DFT results

Compound, Symmetry, Case, Functional, Remark, Isotropic ⁶⁹Ga hyperfine coupling a [MHz], Axial ⁶⁹Ga hyperfine coupling b (A∥ = a + 2b) [MHz]
GaN, -, "P-on-N substitution next to a P-on-N substitution, charge +1, spin 1/2, about Cs symmetry, nucleus: Ga with 3 N at 1.92 to 1.93 Å and 1 P at 2.24 Å, 2.24 Å from the atom with the most spin, mean of 2 alike", DD-PBE0 on HSE06 geometries, this charge is never the stable one; the isotropic part lacks core polarization, -24.4, -1.11
beta-Ga2O3, C2/m, "In on Ga's site next to Li on Ga's site, charge -1, spin 1/2, on the Ga site with 4 O at a mean 1.84 Å and the Ga site with 6 O at a mean 2.00 Å, about C1 symmetry, nucleus: Ga with 4 O at 1.78 to 1.88 Å, 3.23 Å from the atom with the most spin", DD-PBE0 on HSE06 geometries, the isotropic part lacks core polarization, -7.05, 0.46